Computed values

Calculations on Bi1 La1 O6 Pb2 (space group C2/m) (lattice parameters set to Ba2LaBiO6 values) with r2SCAN yield a Debye temperature ΘD from the average sound velocity of 229.9 K.

Calculations on SiGe7 (space group P-4m2) with HSE06 yield a theoretical minimum direct band gap of 1.162 eV.

With LDA, we obtain for Ba1 Cr1 Nb1 O6 Sr1 (space group F-43m) (ferromagnetic) (remark: doubtful: it includes the strain energy of another functional's geometry) a formation energy from the elements of -3.08 eV/atom.

Calculations on Ba4 Pt1 (space group Pm-3m) with HSE06 (remark: without LO-TO splitting) yield a highest Γ-point phonon frequency of 87 cm⁻¹.